Calculated properties

Formula & Space group & Functional & Result \\
\hline
Li-natrolite (Li$_2$Al$_2$Si$_3$O$_{10}$·2H$_2$O) & - & DFT (r2SCAN) & average Bader charge of Li 0.92 e; average Bader charge of Al 2.58 e; average Bader charge of H 0.62 e; average Bader charge of Si 3.34 e; average Bader charge of O -1.62 e \\
Sr2Rh3Si & R-3m & DFT (r2SCAN) & average Bader charge of Sr 1.25 e; average Bader charge of Rh -0.82 e; average Bader charge of Si -0.04 e \\
CdSb$_2$S$_3$Br$_2$ & C2/m, #12 & r²SCAN+rVV10 & average Bader charge of Cd 1.05 e; average Bader charge of Sb 1.28 e; average Bader charge of S -0.82 e; average Bader charge of Br -0.58 e \\
NiPdPt & Cmcm, #63 & DFT (r2SCAN) & average Bader charge of Ni 0.41 e; average Bader charge of Pd 0.01 e; average Bader charge of Pt -0.41 e \\
La$_3$Zn$_3$Ga$_2$ & Cmcm, #63 & DFT (r2SCAN) & average Bader charge of La 1.28 e; average Bader charge of Zn -0.68 e; average Bader charge of Ga -0.90 e \\
Ca$_6$Pd$_2$Ga & Immm, #71 & DFT (r2SCAN) & average Bader charge of Ca 1.18 e; average Bader charge of Pd -2.23 e; average Bader charge of Ga -2.32 e \\
Sc$_2$AgAl$_2$ & C2/m, #12 & DFT (r2SCAN) & average Bader charge of Sc 1.43 e; average Bader charge of Ag -1.85 e; average Bader charge of Al -0.50 e \\
Mg$_2$RhPt & Fm-3m, #225 & DFT (r2SCAN) & average Bader charge of Mg 1.61 e; average Bader charge of Rh -1.27 e; average Bader charge of Pt -1.95 e \\
Y$_5$Ru$_{19}$P$_{12}$ & P-62m, #189 & DFT (r2SCAN) & average Bader charge of Y 1.76 e; average Bader charge of Ru -0.19 e; average Bader charge of P -0.43 e \\
Tm$_{10}$S$_{19}$ & P4$_2$/n, #86 & DFT (r2SCAN) & average Bader charge of Tm 1.97 e; average Bader charge of S -1.04 e \\
Sc$_3$Co$_2$Si$_2$ & Pbcm, #57 & DFT (r2SCAN) & average Bader charge of Sc 1.51 e; average Bader charge of Co -1.22 e; average Bader charge of Si -1.04 e \\
trigonal ThCs$_{2}$Br$_{6}$ & #164 & r²SCAN+rVV10 & average Bader charge of Cs 0.87 e; average Bader charge of Th 2.44 e; average Bader charge of Br -0.70 e \\
UCuGa & P6$_3$/mmc, #194 & DFT (r2SCAN) & average Bader charge of U 0.90 e; average Bader charge of Cu -0.48 e; average Bader charge of Ga -0.42 e \\
Sr7Ca2 & P-62m & DFT (r2SCAN) & average Bader charge of Sr 0.29 e; average Bader charge of Ca -0.93 e \\
SrAg$_2$F$_{11}$ & I4/mcm, #140 & DFT (r2SCAN) & average Bader charge of Ag 1.92 e; average Bader charge of Sr 1.79 e; average Bader charge of F -0.51 e \\
TiMnCu4Zn2 & P4/mmm & DFT (r2SCAN) & average Bader charge of Ti 1.37 e; average Bader charge of Mn 0.69 e; average Bader charge of Cu -0.50 e; average Bader charge of Zn -0.02 e \\
YPt$_2$Si & Pnma, #62 & DFT (r2SCAN) & average Bader charge of Y 1.82 e; average Bader charge of Pt -1.23 e; average Bader charge of Si 0.65 e \\
Pb4Sb6S13 & C2/m & r²SCAN+rVV10 & average Bader charge of Pb 1.10 e; average Bader charge of Sb 1.25 e; average Bader charge of S -0.91 e \\
RhS$_4$ & P2$_1$/c, #14 & r²SCAN+rVV10 & average Bader charge of Rh 0.57 e; average Bader charge of S -0.14 e \\
β-lithium sodium sulfate & P31c, #159 & DFT (r2SCAN) & average Bader charge of Na 0.91 e; average Bader charge of Li 0.91 e; average Bader charge of S 4.09 e; average Bader charge of O -1.48 e \\
TiFeRuGa & I-4m2, #119 & DFT (r2SCAN) & average Bader charge of Ti 1.36 e; average Bader charge of Fe -0.26 e; average Bader charge of Ru -1.18 e; average Bader charge of Ga 0.07 e \\
Ni6ZnB3 & Cmc21 & DFT (r2SCAN) & average Bader charge of Ni 0.04 e; average Bader charge of Zn 0.52 e; average Bader charge of B -0.26 e \\
NbNiAs & Pnma, #62 & DFT (r2SCAN) & average Bader charge of Nb 1.10 e; average Bader charge of Ni -0.20 e; average Bader charge of As -0.90 e \\
CsCaGaTe$_3$ & Cmcm, #63 & r²SCAN+rVV10 & average Bader charge of Cs 0.79 e; average Bader charge of Ca 1.46 e; average Bader charge of Ga 0.66 e; average Bader charge of Te -0.97 e \\